Simulation summary

crystal & space group & system & method & remark & result \\
\hline
In7PSb6 & #119 & - & OFR2 & doubtful: it includes the strain energy of another functional's geometry & ΔEf -0.17 eV per atom \\
Ti-Cu compound TiCu & #11 & on the lattice of TiPt & v2-sregTM & - & magnetization M 0.41 μ_B/atom \\
Mn3Co4Si (manganese cobalt silicide) & #139 & - & hybrid DFT (HSE06) & - & D(E) averaged from about 0.2 eV below to about 0.2 eV above EF 0.384 states/eV per atom; DOS spin polarization near EF -24.32 %; maximum spin magnetic moment on a single atom 3.798 Bohr magnetons \\
LaTaO4 (lanthanum tantalum oxide) & #141 & - & SCAN & doubtful: it includes the strain energy of another functional's geometry & ΔEf -3.49 eV per atom \\
GaAlSb2 & P21/m & - & TPSSh & - & calculated minimum direct band gap 0.770 eV \\
ThCr2Si2-type BaRh2As2 & I4/mmm & - & TM & - & D(E) averaged from about 0.2 eV below to about 0.2 eV above EF 0.631 states/eV per atom \\
PdAg & Fddd & - & optB86b-vdW & - & D(E) averaged from about 0.4 eV below to about 0.4 eV above EF 0.581 states/eV per atom \\
TiTaGaC (titanium tantalum gallium carbide) & #164 & +1.5% biaxial strain in the (0001) plane & GAM & - & D(E) averaged from about 0.2 eV below to about 0.2 eV above EF 0.289 states/eV per atom; strain-induced change in total energy 6.516 meV per atom; avg. in-plane stress (+ = tension) 5.274 GPa \\
ordered Al0.5Ga0.5TaO4 & #8 & - & DFT (r2SCAN) & - & avg. 1NN shell distance (Ta site) 1.933 Å \\
Y2Ag4Ga3Si (yttrium silver gallium silicide) & #38 & - & MACE-MPA-0 (machine-learned potential) & - & transverse acoustic velocity vT in polycrystalline form 2.084 km/s; Debye temperature ΘD from the average sound velocity 257.0 K \\
Al2WO6 (aluminum tungsten oxide) & #162 & at 2.5 GPa & DFT (r2SCAN) & - & relative volume variation -0.905 % \\
PbGe13 (lead germanide) & #119 & - & DFT (PBEsol) & without LO-TO splitting & highest-frequency Γ mode without LO–TO splitting 277 1/cm \\